Calculated properties

Crystal  Case  Functional  Remark  Result
RuAl(110)/FE-Hf0.5Zr0.5O2(001) (Pca2_1)/RuAl(110) junction at zero bias (short circuit)  8 cation planes thick, ordered alloy, CsCl-type RuAl strained to fit the film, abrupt single-domain model, polarization counted from cubic fluorite, with 1/2 F added for each outermost cation at its top interface, polarized toward the top interface, at the interface that the polarization points toward  r²SCAN+rVV10  not checked against measurements  areal number density of film O to electrode Al contacts 5.0 per nm²; d_min(O_film–Al_electrode) 1.79 angstrom; mean interfacial bond length between film O and electrode Al 1.84 angstrom; areal number density of film O to electrode Ru contacts 6.3 per nm²; d_min(O_film–Ru_electrode) 2.16 angstrom; mean interfacial bond length between film O and electrode Ru 2.25 angstrom
a shorted capacitor of wurtzite ZnO (0001) between IrAl(110) electrodes  8 cation planes thick, CsCl-type IrAl strained to fit the film, abrupt single-domain model, at the interface that the polarization points toward  r²SCAN+rVV10  not checked against measurements; the electrode is strained by up to 6.5%; an electrode reconstructed  areal number density of film O to electrode Al contacts 2.2 per nm²; d_min(O_film–Al_electrode) 1.95 angstrom; mean interfacial bond length between film O and electrode Al 1.95 angstrom; areal number density of film Zn to electrode Ir contacts 11.1 per nm²; d_min(Zn_film–Ir_electrode) 2.53 angstrom; mean interfacial bond length between film Zn and electrode Ir 2.70 angstrom